Computed values

Crystal	Space group	Case	Functional	Remark	Result
a-HfO$_{2}$ (6.7 OH/nm²)	-	N atom (bonded to 2 N, and to Hf of the surface) of intact adsorbed benzotriazole, coverage 0.84 per nm²	HSE06 ΔSCF on r²SCAN+rVV10 geometries	not checked against measurements; one small patch, and a learned potential made the glass; less sure, as electrons probably drifted into a level that the hole pulls down	core-level N 1s binding-energy shift (relative to N bonded to 2 N in gaseous benzotriazole) -0.58 eV
As in place of one Ni atom 0.7 Å below the Si-terminated NiSi2(111) surface	-	As relaxes off the site	rev-vdW-DF2	this method missed its lab check on pure metals	E$_{f}$(As_Ni) vs. AsH$_{3}$(g) − 3/2 H$_{2}$(g) and FM solid Ni 0.42 eV; E$_{segr}$ from a like site at 3.8 Å depth to this site (negative if exothermic) -2.86 eV
silicon	-	carbon at an interstitial site next to indium on a lattice site, in its lowest form at each charge	HSE06 hybrid DFT	-	Ω$_{rel}$ at q = 0 19.2 Å3; biaxial strain coefficient of the defect formation energy ((001) plane, tensile positive), lowest value over all orientations, charge state 0 -223 meV/%; upper bound over defect orientations of the formation energy change per unit tensile biaxial strain in the (001) plane, defect charge 0 2 meV/%; dE_f/dε for uniaxial stress ∥ [110] (ε > 0 in tension, q = 0, min. over orientations) -144 meV/%; dE_f/dε for uniaxial stress ∥ [110] (ε > 0 in tension, q = 0, max. over orientations) 64 meV/%
low-density non-crystalline SiO$_{2}$	-	reaction Si-O + HF → Si-F + H-O of one molecule with one Si-O bond, at one 1.62 Å bond picked as typical, with the attacked Si bonded to 4 O, and the leaving O to 2 Si at an angle of 129° to the bond, at the transition state	r²SCAN+rVV10	the glass is a bond-switching model	net charge on the attacked Si by Bader partitioning 3.27 e; Bader charge on the leaving O atom -1.57 e; Bader effective charge of the F atom originating from the molecule -0.80 e; transferred-H Bader charge 0.70 e
IGZO	P2/m, no. 10	hydrogen at an interstitial site next to the gallium vacancy, Ga and Zn ordered in rows, charge -1, spin 1/2, about C1 symmetry, nucleus: Zn with 4 O at 1.91 to 2.00 Å, 2.3 Å from the atom with the most spin	HSE06 hybrid DFT	this charge is never the stable one; the isotropic part lacks core polarization	isotropic hyperfine coupling constant of ⁶⁷Zn -29.6 MHz; Zn-67 anisotropic HFCC A$_{dip}$ (A∥ = A$_{iso}$ + 2A_dip) 3.60 MHz
tantalum metal	Im$\bar{3}$m, no. 229	off-center substitutional Ar at the Ta site	PBEsol + defect scattering theory	-	Δρ$_{0}$/c in the dilute limit 6.99 μΩ cm per at.%
first transition state (TS1) in the aqueous reaction of H2O with SiF$_{3}$-OSi(OH)$_{2}$F (SiO$_{2}$ model cluster, Si-O bond cleavage)	-	3 further explicit waters, in pure water, associative path; at this point: Si-O forms	ωB97M-V/SMD//B3LYP-D4	-	Si-O Wiberg bond order (bond to the leaving group) 0.74; intrinsic atomic orbital partial charge on the central silicon atom 2.09 e; intrinsic atomic orbital (IAO) charge of the departing oxygen -1.02 e; Wiberg index of the developing Si···O bond 0.23
the reaction BH2Cl* → BHCl* + H* on Ru(0001)	-	-	harmonic transition-state theory on optB88-vdW//rev-vdW-DF2	the same calculation in rev-vdW-DF2 missed its lab check on barriers	log10 of the forward rate coefficient in s⁻¹ at 200 °C 12.0; log10 of the forward rate coefficient in s⁻¹ at 300 °C 12.3; log10 of the forward rate coefficient in s⁻¹ at 400 °C 12.5; log₁₀(k_−1/s⁻¹), reverse step, per site with θ = 1 for each reacting adsorbate, T = 300 °C 11.8; reactive sticking coefficient at 300 °C (log10) 0.0